We ran GGA-PBEsol on BPO4 (space group P1, No. 1) (ε_biax = -3% in the (001) plane, all other strains zero) and found that its harmonic average of the effective mass of holes over crystal directions is 4.231 m0, its E_strained − E_unstrained is 10.02 meV per atom and its average in-plane normal stress (+ tensile, − compressive) is -5.504 GPa.
We ran GGA-PBE on ordered Hf0.5Ti0.5O2 (space group C2/m, No. 12) (+3% axial strain along [010] at fixed cross-section) (remark: doubtful) and found that its harmonic average of the effective mass of holes over crystal directions is 1.964 m0.
We ran GGA-PBE on ordered Cd0.5Zn0.5Sc2O4 (space group F-43m, No. 216) and found that its harmonic average of the effective mass of holes over crystal directions is 0.945 m0.
We ran r²SCAN on ordered Sn0.25Ge0.25Si0.5O2 (space group P3m1, No. 156) (remark: doubtful) and found that its harmonic average of the effective mass of holes over crystal directions is 2.438 m0.
When hexagonal BN (uniaxial strain ε = +0.8% along [1-100]) is calculated with rev-vdW-DF2 (remark: doubtful), the harmonic average of the effective mass of holes over crystal directions is 0.967 m0.
When ordered Sn0.5Si0.5O2 (space group F-43m, No. 216) (at 1 GPa) is calculated with RPBE (remark: doubtful), the harmonic average of the effective mass of holes over crystal directions is 2.574 m0.
We ran GGA-PBE on LaBiScAlO6 (space group I-4, No. 82) (remark: doubtful) and found that its harmonic average of the effective mass of holes over crystal directions is 1.294 m0.
We ran GGA-PBE on Sr2AgInO4 (space group P4/mmm, No. 123) (remark: doubtful) and found that its harmonic average of the effective mass of holes over crystal directions is 0.640 m0.
We ran LDA on Ga2B2N3As (space group P-6m2) and found that its harmonic average of the effective mass of holes over crystal directions is 0.165 m0.
When HfPtS4 (space group P2/m, No. 10) is calculated with LDA, the harmonic average of the effective mass of holes over crystal directions is 0.574 m0.
When MgTe (space group P6_3mc, No. 186) (at 4.5 GPa) is calculated with PBE+D3(BJ), the harmonic average of the effective mass of holes over crystal directions is 0.459 m0.
When CdGeTi2O6 (space group R3) is calculated with PBEsol+U, the harmonic average of the effective mass of holes over crystal directions is 2.800 m0.
When NaLiZrMoO6 (space group R3) is calculated with GGA-PBEsol (remark: doubtful), the harmonic average of the effective mass of holes over crystal directions is 2.731 m0.
When RuO4 (space group C2/c) (at 4 GPa) is calculated with vdW-DF-C09 (remark: doubtful), the harmonic average of the effective mass of holes over crystal directions is 1.578 m0.
We ran r²SCAN on Ga2SeS (space group P63mc) (+0.75% biaxial strain in the (0001) plane) and found that its harmonic average of the effective mass of holes over crystal directions is 0.350 m0.
We ran r²SCAN on BaGa2ZrO6 (space group P4/mmm, No. 123) (at the lattice parameters of BaAl2ZrO6) and found that its harmonic average of the effective mass of holes over crystal directions is 1.091 m0.
When ordered In0.5Al0.5N (space group R3m, No. 160) (at the lattice parameters of InGaN2) is calculated with GGA-PBEsol, the harmonic average of the effective mass of holes over crystal directions is 0.294 m0.
When GeSiAs2O (space group Cc, No. 9) is calculated with r2SCAN+D3(BJ), the harmonic average of the effective mass of holes over crystal directions is 0.524 m0.
When ZnSnO3 (space group R32, No. 155) (under biaxial strain of -2.4% in the (0001) plane) is calculated with LDA, the harmonic average of the effective mass of holes over crystal directions is 1.544 m0.
When SnSSe (space group Cm) (-2% biaxial strain in the (001) plane) is calculated with PBE+D3(BJ), the harmonic average of the effective mass of holes over crystal directions is 0.411 m0, the E_strained − E_unstrained is 4.893 meV per atom and the average in-plane normal stress (+ tensile, − compressive) is -1.664 GPa.
When corundum-type Mg4Ta2O9 (space group P-3c1) (+2.4% biaxial strain in the (11-20) plane) is calculated with r²SCAN, the harmonic average of the effective mass of holes over crystal directions is 1.230 m0, the E_strained − E_unstrained is 10.94 meV per atom and the average in-plane normal stress (+ tensile, − compressive) is 6.870 GPa.
We ran GGA-PBE on ordered Ba0.5Ca0.5F2 (space group R-3m, No. 166) and found that its harmonic average of the effective mass of holes over crystal directions is 3.707 m0.
When ordered Mg0.5Zn0.5Se (space group R-3m, No. 166) is calculated with GGA-PBEsol (remark: doubtful: the gap is so narrow that the bands may be inverted), the harmonic average of the effective mass of holes over crystal directions is 0.558 m0.
When MnZnS2 (space group Cm, No. 8) (ε_biax = +1.5% in the (001) plane, all other strains zero) is calculated with GGA-PBEsol, the harmonic average of the effective mass of holes over crystal directions is 1.317 m0, the maximum spin magnetic moment on a single atom is 4.044 μ_B, the E_strained − E_unstrained is 3.679 meV per atom and the average in-plane normal stress (+ tensile, − compressive) is 2.098 GPa.
When Mg4Zn3O7 (space group R-3m, No. 166) is calculated with r²SCAN, the harmonic average of the effective mass of holes over crystal directions is 1.296 m0.
We ran GGA-PBEsol on CdSnSiGeO7 (space group P1) (+2.4% uniaxial strain along [010]) (remark: doubtful) and found that its harmonic average of the effective mass of holes over crystal directions is 2.592 m0.
We ran GGA-PBE on ScHf2TaO8 (space group I-4, No. 82) and found that its harmonic average of the effective mass of holes over crystal directions is 1.742 m0.
We ran PBEsol+U on ordered Ca0.5Ba0.5TiO3 (space group P4/mmm, No. 123) (at the lattice parameters of CaPbTi2O6) (remark: doubtful) and found that its harmonic average of the effective mass of holes over crystal directions is 1.112 m0.
When Pb2Cd3S4Se (space group Imm2) is calculated with rev-vdW-DF2, the harmonic average of the effective mass of holes over crystal directions is 0.873 m0.
We ran GGA-PBEsol on Sr2PbTiO6 (space group P4mm, No. 99) (uniaxial strain ε = +1% along [100]) (remark: doubtful) and found that its harmonic average of the effective mass of holes over crystal directions is 1.436 m0.
When HfSnS4 (space group P-3m1, No. 164) (uniaxial strain ε = -0.8% along [11-20]) is calculated with r2SCAN+D3(BJ), the harmonic average of the effective mass of holes over crystal directions is 0.935 m0, the E_strained − E_unstrained is 0.669 meV per atom and the stress along the uniaxial loading direction (positive for tension) is -1.126 GPa.
When ordered Cd0.2Hg0.2Zn0.6Te (space group Cm, No. 8) (uniaxial strain ε = +1% along [001]) is calculated with GGA-PBEsol, the harmonic average of the effective mass of holes over crystal directions is 0.121 m0, the E_strained − E_unstrained is 0.305 meV per atom and the stress along the uniaxial loading direction (positive for tension) is 0.344 GPa.